Simulation summary

Q: What does DFT (r2SCAN) give for Mn6Ge5 (C2/m)?
A: The NN Mn–Mn separation is 2.43 angstrom and the closest Mn–Ge contact distance is 2.47 angstrom.

Task: estimate the DFT (r2SCAN) result for ordered Zr0.5Ti0.5Al2 (F-43m).
Answer: Bader volume averaged over Zr sites 17.3 Å3, Bader volume averaged over Ti sites 13.9 Å3 and Bader volume averaged over Al sites 17.3 Å3

Q: What does DFT (r2SCAN) give for Li3In2 (R-3m)?
A: The CIELAB lightness L* is 77, the CIELAB a* (+ red, − green) is -3, the colour coordinate b* is -4 and the C* value in CIELAB color space is 5.

Task: estimate the r²SCAN+U result for trirutile NiSb2O6.
Answer: mean local plus induced spin moment per Ni atom 2 μB

Q: What does DFT (r2SCAN) give for Hf3AuCN (P-3m1)?
A: The mean atomic volume is 14.8 Å³/atom.

Task: estimate the DFT (r2SCAN) result for BaHgCr2O8 (R-3).
Answer: formation energy -1.93 eV atom⁻¹

Task: estimate the DFT (r2SCAN) result for Zn4OF6 (P63mc).
Answer: DOS effective mass md* of the conduction band 0.37 mₑ, conduction band effective density of states Nc at room temperature 5.7e+18 cm^-3, gap to the next-higher conduction band 4.02 eV, effective mass of holes 3.9 mₑ, density-of-states mass md* for holes 5.6 mₑ and Nv at room temperature 3.3e+20 cm^-3

Q: What does r²SCAN+rVV10 give for C10H14F3NO3S (P2_1)?
A: The average net Bader charge per C atom is 0.41 e, the average net Bader charge per H atom is 0.09 e, the average net Bader charge per O atom is -1.23 e, the average net Bader charge per N atom is -1.33 e, the average net Bader charge per S atom is 1.75 e and the average net Bader charge per F atom is -0.68 e.

Q: What does DFT (r2SCAN) give for BaSn3O4 (P-62c)?
A: The mn* parallel to the (001) plane is 0.53 mₑ and the effective electron mass in the c direction is 1.1 mₑ.

Q: What does DFT (r2SCAN) give for Li3MnTi2S6 (C2/m)?
A: The conduction-band effective mass is 1.40 mₑ.

Q: What does DFT (r2SCAN) give for Hf2PdCu3 (P4mm)?
A: The ρλ figure of merit along the worst transport axis is 73.5 ×10⁻¹⁶ Ω m² and the current spin polarisation P is -21 %.

Task: estimate the DFT (r2SCAN) result for Cs3KOs2O8 (P-3m1).
Answer: average net Bader charge per Cs atom 0.88 e, average net Bader charge per K atom 0.88 e, average net Bader charge per Os atom 2.29 e and average net Bader charge per O atom -1.01 e